Calculated properties

Formula; Symmetry; Case; Theory; Remark; Result
Au2YMg; No. 123; -; DFT-LDA; -; density of states within about 0.4 eV of the Fermi energy 0.516 states/eV per atom
Rh4MnTi5; No. 123; (110) slab, 6.3 Å film; r2SCAN meta-GGA; doubtful; surface energy γ 1.9 J m⁻²
PdCrAs; No. 62; (001) slab, 11.3 Å film; DFT (PBEsol); -; "density of states within about 0.2 eV of the Fermi energy 0.464 states/eV per atom; near-E_F spin polarization 59.94 %"
HfS2; -; Ti substituting for Hf in a sheet, 6.25% Ti; vdW-DF2; -; E_vac − E_VBM 6.7 eV